Computed values

crystal & space group & system & method & result & measured \\
\hline
Ga$_{2}$In$_{2}$PSbAs$_{2}$ & Pm, no. 6 & lattice parameters set to In$_{2}$Al$_{2}$PSbAs$_{2}$ values & HSE03+SOC & theoretical minimum direct energy gap 0.268 eV & - \\
LaRbSSe & R3m, no. 160 & - & HSE06 & theoretical minimum direct energy gap 3.564 eV; harmonic mean of the directional hole effective masses 0.706 m₀ & - \\
SnGe & C2/m & at 6 GPa & HSE06 & theoretical minimum direct energy gap 0.612 eV & - \\
alpha-osmium tetraphosphide & - & - & GLLB-SC & theoretical minimum direct energy gap 1.623 eV & OsP4 (h, triclinic, P-1): band gap = 0.6 eV (powder, 450 to 500 K, thermal gap, twice the resistivity activation energy, resistivity vs temperature) \\
SrKI$_{3}$ & Cmcm, no. 63 & - & LDA (VWN) & theoretical minimum direct energy gap 3.455 eV & - \\
ZnMgSSe & R3m, no. 160 & biaxially strained by +1.5% in the (10$\bar{1}$0) plane & HSEsol & theoretical minimum direct energy gap 2.446 eV & - \\
Ga$_{2}$Zn$_{3}$Se$_{6}$ & R3, no. 146 & +2% uniaxial strain parallel to [0001] & LDA & theoretical minimum direct energy gap 1.047 eV & - \\
Mg$_{2}$GeZnO$_{4}$ & Pmm2, no. 25 & - & r²SCAN+rVV10 & theoretical minimum direct energy gap 2.777 eV & - \\
ZrSiC$_{2}$ & P3m1, no. 156 & biaxially strained by +1.2% in the (0001) plane & PBEsol & theoretical minimum direct energy gap 0.955 eV & - \\
AuCsC$_{2}$ & P4/mmm, no. 123 & - & HSE06 & theoretical minimum direct energy gap 2.921 eV & - \\
Zn$_{2}$Ge$_{2}$P$_{2}$SbAs & P1, no. 1 & - & r²SCAN+D3(BJ)-ATM & theoretical minimum direct energy gap 0.865 eV & - \\
K2NaBi & P63/mmc & -3% biaxial strain in the (0001) plane & HSE06 & theoretical minimum direct energy gap 0.397 eV; strain energy per atom 8.521 meV atom⁻¹; mean in-plane stress (negative in compression) -1.206 GPa & - \\
Ca4BiS2I & I4/mmm & - & HSE06 & theoretical minimum direct energy gap 1.892 eV; harmonic mean of the directional hole effective masses 0.420 m₀ & - \\
Ca2Cd3Se4Te & Cm & +2.25% uniaxial strain along [100], other dimensions held & HSE06 & theoretical minimum direct energy gap 1.986 eV; strain energy per atom 3.444 meV atom⁻¹; uniaxial stress (tension positive) 1.781 GPa & - \\
InSc$_{2}$YN$_{4}$ & Cmmm, no. 65 & +1% biaxial strain in (001), no Poisson relaxation & PBEsol & theoretical minimum direct energy gap 0.751 eV & - \\
NiLiCsF$_{6}$ & P312, no. 149 & - & SOGGA & theoretical minimum direct energy gap 1.660 eV & - \\